hexagonal close-packed terbium / vdW-DF3-opt2 / lattice constant a: 3.562 Å / lattice constant c: 5.593 Å; vs expt.: a = 3.61 Å (hcp, 294 K, X-ray diffraction)